Simulation summary

B19 TiPt, neutral platinum-on-titanium antisite (Pt_Ti), 32-atom host supercell by DFT (r2SCAN) -> mean outward shift of the defect site's first shell of neighbours -0.022 Å, largest shift of a host atom 0.132 Å
WMo2Te6 [P3m1], Fe substituting for Mo (site 2 of 2), 1 in 8 by rev-vdW-DF2 -> calculated gap between filled and empty levels 0.083 eV